compound; symmetry; experiment; method; mean electron mass [m_e]
Ba2HfN4Ti; P4mm, #99; -; r2SCAN; 0.36
silver sulfide; Cmcm, #63; Ag2S (P21/c): electron mass 0.2 m_e (300 K); r2SCAN; 0.50